First-principles data

cubic Mg6SiO8 [Fm-3m, #225]; r²SCAN; ρ 3.50 g/cm³; energy above the convex hull of competing phases 45 meV per atom; atomization energy per atom 5.49 eV atom⁻¹
fingerite (Cu11V6O26); r²SCAN+U; ρ 4.82 g/cm³; energy above the convex hull of competing phases 11 meV per atom [observed: density = 4.776 g/cm³ (fingerite, from X-ray cell)]
tetragonal CuGa5Te8 (copper gallium telluride) [P-42m, #111]; r²SCAN; ρ 5.59 g/cm³; energy above the convex hull of competing phases 7 meV per atom; atomization energy per atom 2.97 eV atom⁻¹
tetragonal La2Sc2Si2O [I4/mmm, #139]; r²SCAN; ρ 4.82 g/cm³; energy above the convex hull of competing phases -82 meV per atom; D(E_F) 0.41 per eV per atom
tetragonal LaSnO (lanthanum tin oxide) [P4/nmm, #129]; r²SCAN+rVV10; ρ 6.55 g/cm³; energy above the convex hull of competing phases -52 meV per atom; atomization energy per atom 5.92 eV atom⁻¹; D(E_F) 0.20 per eV per atom
PdAu2Pb2 [R-3m]; r²SCAN; ρ 13.41 g/cm³; energy above the convex hull of competing phases 28 meV per atom; atomization energy per atom 3.45 eV atom⁻¹; D(E_F) 0.38 per eV per atom
CsDyZnTe3 [Cmcm]; r²SCAN+rVV10; ρ 5.81 g/cm³; energy above the convex hull of competing phases -22 meV per atom [observed: density = 5.803 g/cm³ (orthorhombic, 153 K, calculated from X-ray cell)]
orthorhombic intermetallic Y2Pd2Al [Immm, #71]; r²SCAN; ρ 6.64 g/cm³; energy above the convex hull of competing phases 24 meV per atom; atomization energy per atom 4.90 eV atom⁻¹; D(E_F) 0.57 per eV per atom
cubic ScTi3N4 (scandium titanium nitride) [Pm-3m, #221]; r²SCAN; ρ 5.13 g/cm³; energy above the convex hull of competing phases 34 meV per atom; atomization energy per atom 6.62 eV atom⁻¹; D(E_F) 0.39 per eV per atom
Nd6Zn5 [I4/mmm]; r²SCAN; ρ 6.99 g/cm³; energy above the convex hull of competing phases 1 meV per atom; D(E_F) 0.94 per eV per atom
RbGd2CuS4 [Cmcm]; r²SCAN; ρ 5.13 g/cm³; energy above the convex hull of competing phases -30 meV per atom; atomization energy per atom 4.95 eV atom⁻¹
Ca2CuIn3 [Cm]; r²SCAN; ρ 5.47 g/cm³; energy above the convex hull of competing phases 39 meV per atom; atomization energy per atom 3.00 eV atom⁻¹; D(E_F) 0.42 per eV per atom
orthorhombic intermetallic TaRhGa [Pnma, #62]; r²SCAN; ρ 12.42 g/cm³; energy above the convex hull of competing phases 188 meV per atom; atomization energy per atom 5.79 eV atom⁻¹; D(E_F) 0.76 per eV per atom
orthorhombic intermetallic PdAu4In2 [Cmmm, #65]; r²SCAN; ρ 13.80 g/cm³; energy above the convex hull of competing phases 19 meV per atom; atomization energy per atom 3.47 eV atom⁻¹; D(E_F) 0.36 per eV per atom
InAlS3 [P61]; r²SCAN; ρ 3.32 g/cm³; energy above the convex hull of competing phases -11 meV per atom; atomization energy per atom 3.99 eV atom⁻¹
Th2N2Te [I4/mmm]; r²SCAN; ρ 9.28 g/cm³; energy above the convex hull of competing phases -368 meV per atom; atomization energy per atom 6.83 eV atom⁻¹ [observed: density = 9.44 g/cm³ ((Na0.25Bi0.75)2O2Cl type, X-ray density)]
B11 TiAg [P4/nmm, #129]; r²SCAN; ρ 7.66 g/cm³; energy above the convex hull of competing phases 24 meV per atom; atomization energy per atom 3.81 eV atom⁻¹; D(E_F) 0.56 per eV per atom
monazite-type NdAsO4; r²SCAN; ρ 5.89 g/cm³; energy above the convex hull of competing phases 8 meV per atom
rock salt PbSe [Fm-3m, #225]; r²SCAN+rVV10; ρ 8.21 g/cm³; energy above the convex hull of competing phases -358 meV per atom; atomization energy per atom 3.57 eV atom⁻¹ [observed: density = 8.15 g/cm³ (300 K), cohesive energy = 523 kJ/mol, or 2.71 eV per atom (heats of formation)]
NaZnSb [P4/nmm]; r²SCAN; ρ 4.81 g/cm³; energy above the convex hull of competing phases 8 meV per atom; atomization energy per atom 2.10 eV atom⁻¹; D(E_F) 0.08 per eV per atom
monoclinic Ag5ScF8 (silver scandium fluoride) [C2, #5]; r²SCAN; ρ 5.98 g/cm³; energy above the convex hull of competing phases 29 meV per atom; atomization energy per atom 3.82 eV atom⁻¹
trigonal MoTeS [P-3m1, #164]; optB86b-vdW; ρ 6.50 g/cm³; energy above the convex hull of competing phases 77 meV per atom; D(E_F) 0.06 per eV per atom
α-KGdW2O8; r²SCAN+U; ρ 7.14 g/cm³; energy above the convex hull of competing phases -42 meV per atom [observed: density = 7.3 g/cm³ (monoclinic)]
trigonal LiTlZnSe2 (lithium thallium zinc selenide) [P3m1, #156]; r²SCAN; ρ 6.01 g/cm³
Sc8O3N2 [R-3m], no spin; r²SCAN; ρ 3.96 g/cm³; atomization energy per atom 5.98 eV atom⁻¹; D(E_F) 0.461 per eV per atom
rhombohedral YBi3O6 (yttrium bismuth oxide) [R-3, #148]; r²SCAN; ρ 7.79 g/cm³; energy above the convex hull of competing phases 88 meV per atom; atomization energy per atom 4.66 eV atom⁻¹
tetragonal Zr2NbGe2 (zirconium niobium germanide) [P4/mbm, #127]; r²SCAN; ρ 7.55 g/cm³; energy above the convex hull of competing phases 17 meV per atom; atomization energy per atom 5.94 eV atom⁻¹; D(E_F) 0.38 per eV per atom
NdGaO3 [Pnma]; r²SCAN; ρ 7.52 g/cm³; energy above the convex hull of competing phases 0 meV per atom [observed: density = 7.57 g/cm³ (orthorhombic, single crystal)]
CoTa2O6 [P42/mnm]; r²SCAN; ρ 8.35 g/cm³; energy above the convex hull of competing phases -26 meV per atom; atomization energy per atom 6.88 eV atom⁻¹
orthorhombic Mn2RhGe3 (manganese rhodium germanide) [Cmmm, #65]; r²SCAN; ρ 7.44 g/cm³; energy above the convex hull of competing phases 122 meV per atom; atomization energy per atom 4.11 eV atom⁻¹; D(E_F) 0.36 per eV per atom
YFeCo [Imma]; r²SCAN; ρ 6.99 g/cm³; energy above the convex hull of competing phases 72 meV per atom; atomization energy per atom 4.58 eV atom⁻¹; D(E_F) 0.51 per eV per atom
anti-Th3P4-type Tb4Bi3; r²SCAN+rVV10; ρ 10.22 g/cm³; energy above the convex hull of competing phases 45 meV per atom; D(E_F) 0.57 per eV per atom